Computed values

Calculations on the recoil ejection of SiCl from the surface of Si(100)-(2×1), with one H on each dimer atom, then modified (H replaced by Cl: 6.8 per nm²) (kick along the outward normal to the group SiCl as a whole, which has 3 Si-Si bonds to the surface and whose Si lies 1.94 Å below the highest atom, 1.18 nm² cell at 0 K, one trajectory after a recoil of 9.526 eV) with r²SCAN molecular dynamics yield a ΔPE at 9.72 fs of 0.94 eV, a ΔPE at 20.19 fs of 2.76 eV, a ΔPE at 33.85 fs of 4.79 eV, a ΔPE at 50.62 fs of 6.02 eV, a ΔPE at 69.29 fs of 6.54 eV and a ΔPE at 91.66 fs of 6.56 eV.
With r²SCAN molecular dynamics, we obtain for the recoil ejection of N from the surface of bare (100)-oriented TiN surface (kick along the outward normal to the N atom, which has 5 N-Ti bonds to the surface and is outermost, 0.71 nm² cell at 0 K, one trajectory after a recoil of 9.635 eV) a ΔPE at 62.61 fs of 8.19 eV.
Calculations on one impact of a neutral 56 eV Ar atom on graphite(0001) (incident along the normal, aimed at a point 0.1 Å from the highest C atom, on a line that passes 0.10 Å from C at the top and 1.36 Å from C at the top, slab at 0 K, depths below the host's highest atom, negative above it) with r²SCAN molecular dynamics (remark: the total energy wasn't well conserved; one trajectory, not a mean) yield a ΔPE at 0.8 fs of -0.03 eV, a ΔPE at 4.7 fs of 0.20 eV, a ΔPE at 8.7 fs of 2.30 eV, a ΔPE at 12.9 fs of 11.28 eV, a ΔPE at 16.7 fs of 24.08 eV and a ΔPE at 18.7 fs of 24.37 eV.
With r²SCAN molecular dynamics, we obtain for one impact of a neutral 14.3 eV Xe atom on bare Pt(111) (incident at 45° from the normal, on a line that passes 0.92 Å from Pt at the top and 1.05 Å from Pt at the top, slab at 0 K, depths below the host's highest atom, negative above it) (remark: one trajectory, not a mean) a ΔPE at 87.2 fs of 6.79 eV, a ΔPE at 94.9 fs of 4.92 eV, a ΔPE at 139.2 fs of 4.02 eV, a ΔPE at 180.9 fs of 4.67 eV, a ΔPE at 201.6 fs of 4.07 eV and a ΔPE at 243.4 fs of 4.38 eV.
Calculations on the recoil ejection of O from the surface of fluorinated monoclinic HfO2(001), with 7.6 bridging F per nm² (kick along the outward normal to the O atom, which has 2 O-Hf bonds to the surface and lies 0.21 Å below the highest atom, 1.06 nm² cell at 0 K, one trajectory after a recoil of 10.74 eV) with r²SCAN molecular dynamics yield a ΔPE at 4.87 fs of 1.95 eV, a ΔPE at 10.62 fs of 5.27 eV, a ΔPE at 16.82 fs of 7.35 eV, a ΔPE at 26.09 fs of 8.35 eV, a ΔPE at 37.24 fs of 9.03 eV and a ΔPE at 50.46 fs of 9.42 eV.
Calculations on the recoil ejection of H from the surface of α-cristobalite SiO2(101) with 4.9 Si-CH3 per nm² (kick along the outward normal to the H atom, which has 1 H-C bond to the surface and is outermost, 1.63 nm² cell at 0 K, one trajectory after a recoil of 5.198 eV) with r²SCAN molecular dynamics yield a ΔPE at 1.79 fs of 1.41 eV, a ΔPE at 4.1 fs of 3.32 eV, a ΔPE at 7.65 fs of 4.35 eV, a ΔPE at 16.76 fs of 4.68 eV and a ΔPE at 32.46 fs of 4.74 eV.
Calculations on one impact of a neutral 25 eV He atom on bare W(100) (incident along the normal, on a line that passes 1.19 Å from W at the top and 1.11 Å from W 1.5 Å below the top, slab at 0 K, depths below the host's highest atom, negative above it) with r²SCAN molecular dynamics (remark: one trajectory, not a mean) yield a ΔPE at 0.4 fs of 0.04 eV, a ΔPE at 2.2 fs of 0.14 eV, a ΔPE at 4.1 fs of 0.38 eV, a ΔPE at 6 fs of 1.11 eV, a ΔPE at 8 fs of 4.77 eV and a ΔPE at 10.2 fs of 6.85 eV.
With r²SCAN molecular dynamics, we obtain for the recoil ejection of N from the surface of rearranged form of bare β-Si3N4(0001) (kick along the outward normal to the N atom, which has 3 N-Si bonds to the surface and lies 0.46 Å below the highest atom, 1.50 nm² cell at 0 K, one trajectory after a recoil of 11.79 eV) a ΔPE at 67.49 fs of 10.09 eV.
With r²SCAN molecular dynamics, we obtain for one impact of a neutral 25 eV Ar atom on initially bare Cu(111), after adding 9.1 Cl per nm² (incident along the normal, on a line that passes 0.30 Å from Cu 0.5 Å below the top and 1.30 Å from Cu 2.5 Å below the top, slab at 0 K, depths below the host's highest atom, negative above it) (remark: one trajectory, not a mean) a ΔPE at 165.8 fs of 9.66 eV.
With r²SCAN molecular dynamics, we obtain for one impact of a neutral 25 eV Ar atom on pristine Mo(110) (incident along the normal, aimed at a point 0.1 Å from the middle of the widest gap between the top atoms, on a line that passes 1.56 Å from Mo at the top and 1.72 Å from Mo at the top, slab at 0 K, depths below the host's highest atom, negative above it) (remark: one trajectory, not a mean) a ΔPE at 48.8 fs of 11.66 eV, a ΔPE at 116.5 fs of 16.29 eV, a ΔPE at 137.1 fs of 17.40 eV, a ΔPE at 156.3 fs of 15.78 eV, a ΔPE at 193.9 fs of 13.15 eV and a ΔPE at 234 fs of 9.68 eV.